{"compound": "tetragonal AuGaS₂", "space_group": "I4̄2d, tetragonal", "system": "on the lattice of AgGaS2", "method": "r2SCAN", "median photon energy of the optical transitions [eV]": 4.591}
{"compound": "HfMoCN", "space_group": "P3m1", "method": "vdW-DF-C09", "D(E) averaged from about 0.2 eV below to about 0.2 eV above EF [states/eV per atom]": 0.380}
{"compound": "monoclinic Ca₄SbBr₅", "space_group": "C2/m, monoclinic", "system": "+3% uniaxial strain along [010], other dimensions held", "method": "rSCAN", "calculated lowest direct band-gap energy E_dir [eV]": 1.961}
{"compound": "tetragonal SnPtS₄", "space_group": "P4̄m2, tetragonal", "system": "+1% uniaxial strain along [001]", "method": "PBEsol", "strain energy [meV atom⁻¹]": 0.333, "uniaxial normal stress (compression negative) [GPa]": 0.537}
{"compound": "orthorhombic carbon disulfide (CS₂)", "space_group": "Pbcn, orthorhombic", "system": "at 1.5 GPa", "method": "r²SCAN0", "remark": "doubtful: it includes the strain energy of another functional's geometry", "enthalpy with the P42/mnm phase taken as zero [meV atom⁻¹]": -8.67}
{"compound": "Ga8Pb", "space_group": "I4/mmm", "method": "LDA", "remark": "doubtful", "D(E) averaged from about 0.2 eV below to about 0.2 eV above EF [states/eV per atom]": 0.399}
{"compound": "hexagonal Ca₄Nb₂O₉", "space_group": "P6₃/m, hexagonal", "method": "TASK", "calculated lowest direct band-gap energy E_dir [eV]": 5.250}
{"compound": "hexagonal tungsten trioxide", "space_group": "P6/mmm, hexagonal", "system": "+2% biaxial strain in the (11-20) plane, other dimensions held", "method": "PBEsol", "strain energy [meV atom⁻¹]": 17.95, "average in-plane normal stress (+ tensile, − compressive) [GPa]": 9.517}
{"compound": "monoclinic Ti₄S₅Te₃", "space_group": "Pm, monoclinic", "method": "r²SCAN+D3(BJ)", "D(E) averaged from about 0.4 eV below to about 0.4 eV above EF [states/eV per atom]": 0.351}
{"compound": "monoclinic Ag₂Ta₂Se₅S", "space_group": "Cm, monoclinic", "system": "+2% uniaxial strain along [010]", "method": "HSE06", "remark": "doubtful", "calculated Eg [eV]": 0.37}
{"compound": "rhombohedral KBa₂O₆I", "space_group": "R3̄, rhombohedral", "method": "MACE-MPA-0 (machine-learned potential)", "enthalpy of formation [eV atom⁻¹]": -1.92}
{"compound": "Au4Ag3", "space_group": "Immm", "method": "optB88-vdW", "remark": "doubtful: it includes the strain energy of another functional's geometry", "enthalpy of formation [eV atom⁻¹]": -0.04}
{"compound": "hexagonal SrCuGe", "space_group": "P6₃/mmc, hexagonal", "method": "rev-vdW-DF2", "remark": "doubtful: it includes the strain energy of another functional's geometry", "enthalpy of formation [eV atom⁻¹]": -0.45}
{"compound": "tetragonal Sc₅Co₄Pb", "space_group": "P4/mmm, tetragonal", "method": "BLYP+SOC", "calculated Eg [eV]": 0.00}
{"compound": "cubic Co₃Ga", "space_group": "Pm3̄m, cubic", "system": "-1% biaxial strain in the (001) plane", "method": "PBEsol", "orbital magnetic moment μL of the most magnetic species [Bohr magnetons]": 0.084, "strain energy [meV atom⁻¹]": 0.758, "average in-plane normal stress (+ tensile, − compressive) [GPa]": -1.143}
{"compound": "orthorhombic CuSn₂Te₃", "space_group": "Immm, orthorhombic", "system": "+3.6% uniaxial strain along [100]", "method": "PBEsol", "D(E) averaged from about 0.2 eV below to about 0.2 eV above EF [states/eV per atom]": 0.400, "strain energy [meV atom⁻¹]": 5.821, "uniaxial normal stress (compression negative) [GPa]": 1.926}
{"compound": "rhombohedral CoNiGe₂Si₂", "space_group": "R3m, rhombohedral", "system": "+2% biaxial strain in the (0001) plane", "method": "PBEsol", "calculated Eg [eV]": 0.00}
{"compound": "Sc4ZrCd5", "space_group": "P4/mmm", "system": "on the lattice of Sc4ZrZn5", "method": "r2SCAN", "compression modulus [GPa]": 153}
{"compound": "Ta7Co", "space_group": "Pm-3", "method": "mBEEF", "D(E) averaged from about 0.2 eV below to about 0.2 eV above EF [states/eV per atom]": 0.938}
{"compound": "trigonal Sr₃PbSn₂O₉", "space_group": "P3̄m1, trigonal", "method": "LDA", "D(E) averaged from about 0.4 eV below to about 0.4 eV above EF [states/eV per atom]": 0.233}
{"compound": "AuNiPd2", "space_group": "P3m1", "method": "PET-OMat-S (machine-learned potential)", "enthalpy of formation [eV atom⁻¹]": 0.05}
{"compound": "cubic Y₄Po₃Te", "space_group": "Pm3̄m, cubic", "method": "r2SCAN", "lattice parameter a [angstrom]": 6.294, "ρ [g/cm³]": 7.392, "average nearest-neighbor distance [angstrom]": 3.147}
{"compound": "tetragonal W₈Pt", "space_group": "I4/mmm, tetragonal", "method": "GFN1-xTB (tight binding)", "V/N [Å3/atom]": 17.3}
{"compound": "tetragonal RhNi₂Cu₂Al₅", "space_group": "P4mm, tetragonal", "method": "HSE12s", "D(E) averaged from about 0.2 eV below to about 0.2 eV above EF [states/eV per atom]": 0.240}